compound & system & theory & remark & result \\
\hline
baddeleyite (ZrO$_2$) & Ge$_{Zr}$-Hf$_{Zr}$ complex, charge -1, spin 1/2, about C1 symmetry, nucleus: O with 1 Ge at 1.84 Å and 2 Zr at 2.10 to 2.18 Å, 1.84 Å from the atom with the most spin & HSE06 hybrid DFT & this charge is never the stable one & smallest-magnitude principal value of the ¹⁷O hyperfine tensor -50.4 MHz; oxygen-17 hyperfine interaction tensor eigenvalue with the middle absolute value -51.0 MHz; ¹⁷O principal hyperfine coupling constant (largest in magnitude) -89.9 MHz; core spin-polarisation contribution to A$_{iso}$(¹⁷O) 9.78 MHz \\
amorphous HfO2 with 6.7 OH per nm² & band of the antisymmetric Hf-O stretch of OH bonded to two Hf (mixed with the bend of OH bonded to two Hf; symmetric Hf-O stretch of OH bonded to two Hf; 2 modes per cell) at the reacting site after the step O-H* + O-HfCl3* → (O)2HfCl2* + HCl (earlier: HfCl4 binds at O-H and loses Cl as HCl), 1.2 nm² cell & DFT (PBEsol) & such values missed their lab check in r2SCAN+rVV10; one small patch, and a learned potential made the glass; the product may have lower forms; less sure, as it couples to atoms that were held & harmonic vibrational frequency (intensity-weighted average) 516 cm⁻¹ \\
amorphous InGaZnO$_4$ with a surface OH density of 6.9 nm⁻² & band of the skeletal bend at N bonded to two C and Si (the highest in wavenumber of 3 such; one mode per cell) at the reacting site before the step O-SiH2(NEt2)* + H2O → O-SiH2(OH)* + HNEt2 (earlier: SiH2(NEt2)2 binds at O-H and loses NEt2 as HNEt2), computational cell 1.2 nm² in area & DFT (PBEsol) & such values missed their lab check in r2SCAN+rVV10; one small patch, and a learned potential made the glass & harmonic wavenumber 484 cm⁻¹ \\
gaseous ClF & name: chlorine monofluoride & binary-encounter-Bethe (BEB) theory on Hartree-Fock orbitals with an ωB97M-V threshold & this method missed its lab check & maximum total electron ionization cross section σ$_{max}$ 4.04 Å² \\